Sr3AlO (space group Pm-3m), neutral O vacancy, 40-atom cell, from the pure elements
functional: OFR2
remark: doubtful
defect formation energy: 6.23 eV

Y8GeAs4S3 (space group R-3m, No. 166), V_{Y} (q = 0) defect (next to 3 As, 1 Ge and 2 S), 32-atom supercell, referenced to the pure elements
functional: r2SCAN+SOC
remark: doubtful: it includes the strain energy of another functional's geometry
defect formation energy: 4.37 eV

Na2ThF6 (space group P-31m, No. 162), V_{Na} (q = 0) defect, 27-atom supercell, referenced to the pure elements
functional: DFT (LDA)
remark: doubtful: it includes the strain energy of another functional's geometry
defect formation energy: 7.27 eV

MgZn2O3 (space group P-3m1, No. 164), H_{i} (q = 0) defect, 48-atom supercell, referenced to the pure elements
functional: DFT-HSE06
remark: doubtful: it includes the strain energy of another functional's geometry
defect formation energy: 2.76 eV